DFT results

Ge3 Ni5 U1 (space group Pnma, No. 62) by r²SCAN -> net magnetization 0.00 μ_B/atom
C$_{12}$H$_{20}$Cl$_2$CuN$_4$O$_{12}$ (space group P$\bar{1}$, No. 2) by r2SCAN+rVV10 -> net magnetization 0.02 μ_B/atom
F1 Mn5 O9 (space group P1, No. 1) by r2SCAN+U+rVV10 -> net magnetization 1.07 μ_B/atom
Mn4 Rh1 Zr5 (space group P4/mmm, No. 123) by r²SCAN -> net magnetization 0.00 μ_B/atom
Tl4U3PuSe8 (space group R-3m) by r2SCAN+rVV10 -> net magnetization 0.88 μ_B/atom
Ba1 Cu2 O10 Sr1 Y4 (space group Pmc2$_1$, No. 26) by r2SCAN+U -> net magnetization 0.00 μ_B/atom
B2 Fe5 Si1 Ti2 (space group P4/mbm, No. 127) by r²SCAN -> net magnetization 0.00 μ_B/atom
Mn1 S1 Se1 Zn1 (space group R3m, No. 160) by r²SCAN -> net magnetization 0.00 μ_B/atom
K2 Pa2 Se6 U1 (space group C2/m, No. 12) by r2SCAN+rVV10 -> net magnetization 0.55 μ_B/atom
As2 Gd1 K2 O8 Rb1 (space group P$\bar{3}$m1, No. 164) by r²SCAN -> net magnetization 0.50 μ_B/atom
Co1 Sn3 V12 (space group Pmmm, No. 47) by r²SCAN -> net magnetization 0.00 μ_B/atom
Co3 F5 O1 (space group Pmn2$_1$, No. 31) by r2SCAN+U -> net magnetization 0.00 μ_B/atom
La5 Pt1 Sb2 (space group Pbam, No. 55) by r2SCAN+rVV10 -> net magnetization 0.00 μ_B/atom
Cr1 O6 Ta1 Ti1 (space group P$\bar{3}$1c, No. 163) by r2SCAN+U -> net magnetization 0.00 μ_B/atom
BaFe2Nb4O14 (space group P-1) by r2SCAN+U -> net magnetization 0.00 μ_B/atom
Ag4 Eu1 In8 (space group I4/mmm, No. 139) by r²SCAN -> net magnetization 0.00 μ_B/atom
O9 Pt3 Sr2 (space group I23, No. 197) by r²SCAN -> net magnetization 0.14 μ_B/atom
Mg3 Mo1 N3 (space group Cmcm, No. 63) by r²SCAN -> net magnetization 0.00 μ_B/atom
Li2 Pa1 Pu1 Se4 (space group P2/m, No. 10) by r²SCAN -> net magnetization 0.88 μ_B/atom
ThCo2Sn2 (space group P4/nmm) by r²SCAN -> net magnetization 0.00 μ_B/atom
Ag1 At1 Cl5 (space group P$\bar{1}$, No. 2) by r2SCAN+rVV10 -> net magnetization 0.00 μ_B/atom
Ga2 Mn1 S3 Se1 (space group P1, No. 1) by r²SCAN -> net magnetization 0.00 μ_B/atom
Cr4 Ga1 (space group I4/m, No. 87) by r²SCAN -> net magnetization 0.00 μ_B/atom
Mn2 Pd9 Sc1 (space group P4/mmm, No. 123) by r²SCAN -> net magnetization 0.00 μ_B/atom